First-principles data

Task: estimate the r²SCAN+rVV10 result for C7H7BF3KO [Pca2_1, no. 29].
Answer: m*h,∥c 30 m_e

Task: estimate the r²SCAN+rVV10 shifted to the HSE06 gap result for TcCdCl6 [P-31m, no. 162].
Answer: direct absorption onset at α = 1 μm⁻¹ 3.09 eV, theoretical absorption onset relative to the band gap 0.10 eV, direct absorption onset at α = 10 μm⁻¹ 3.39 eV, α_dir(589 nm) 0.00 per μm and η_max of an ideal 0.5 μm thick solar cell (direct transitions only) 3.6 %

Q: What does r2SCAN give for SnNi4Y [Cmmm, no. 65]?
A: The elastic constant C11 is 220 GPa, the elastic constant C12 is 98.8 GPa, the elastic constant C13 is 103 GPa, the elastic constant C22 is 257 GPa, the elastic constant C23 is 92.1 GPa and the elastic constant C33 is 264 GPa.

Q: What does r2SCAN give for CaBa4B3N6 [Im-3m, no. 229]?
A: The reflection dip wavelength λ_dip is 590 nm and the dip reflectivity R_dip is 8 %.

Q: What does r²SCAN+rVV10 give for anti-K2NiF4-type Ba4Sb2O?
A: The conduction-band effective mass parallel to the ab plane is 0.19 m_e and the electron effective mass along the c axis is 0.84 m_e.

Task: estimate the r2SCAN result for Pt2Ru3W3 [Pmmm, no. 47].
Answer: average partial charge on tungsten by Bader partitioning 0.88 e, average partial charge on ruthenium by Bader partitioning -0.20 e and average partial charge on platinum by Bader partitioning -1.01 e

Task: estimate the r²SCAN+rVV10 result for C16H16ClMnN2O3 [P2_1, no. 4].
Answer: mean atomic spin moment of manganese including its induced spin density 4 μB

Q: What does r²SCAN+U+rVV10 give for FeBiCsCl6 [C2, no. 5]?
A: The Bi quadrupolar coupling constant CQ (absolute value) is 31.8 MHz, the highest NQR transition frequency for Bi is 5.28 MHz, the principal EFG component Vzz at the Fe site is 21.2 ×10²¹ V/m² and the EFG asymmetry parameter η at the Fe site is 0.10.

Task: estimate the r2SCAN result for Ni4AuZn5 [P4/mmm].
Answer: product of resistivity and electron mean free path along the least favourable axis 12.2 ×10⁻¹⁶ Ω m²

Q: What does r2SCAN give for gamma-TiH [P42/mmc]?
A: The average atomic basin volume of titanium from Bader analysis is 13.5 Å^3 and the average atomic basin volume of hydrogen from Bader analysis is 6.2 Å^3.

Q: What does r2SCAN give for Mg3La [P6_3/mmc, no. 194]?
A: The real part of the dielectric function at 633 nm is -10 and the imaginary part of the dielectric constant at a wavelength of 633 nm is 22.

Q: What does r2SCAN give for Pd2ThSi2 [I4/mmm, no. 139]?
A: The real part of the dielectric function at 633 nm is 2.3 and the imaginary part of the dielectric constant at a wavelength of 633 nm is 17.